Simulation summary

| Crystal | Case | Functional | Remark | Intensity-weighted band centre (harmonic) [cm^-1] |
|---|---|---|---|---|
| α-cristobalite SiO2(101) surface with 4.9 single silanol groups per nm² | band of the Si-O stretch of OH bonded to Si (mixed with the motion of the slab's own bonds; 3 modes per cell) at the reacting site after the step Hf-O-H* + ZnEt2 → Hf-O-ZnEt* + C2H6 (earlier: HfCl4 binds at O-H and loses Cl as HCl, then H2O replaces the grafted group's Cl with OH, releasing HCl (three times)), 1.6 nm² per periodic cell | DFT (PBEsol) | such values missed their lab check in r2SCAN+rVV10; another conformer than in r2SCAN+rVV10; the product may have lower forms | 942 |